DFT results

* La4CAs (C2/c, #15): r2SCAN average Bader volume of La 29.9 Å^3, average Bader volume of C 19.0 Å^3, average Bader volume of As 36.9 Å^3
* CaSn2P2 (P63/mmc, #194): r2SCAN+rVV10 average Bader volume of Ca 13.7 Å^3, average Bader volume of Sn 35.5 Å^3, average Bader volume of P 29.1 Å^3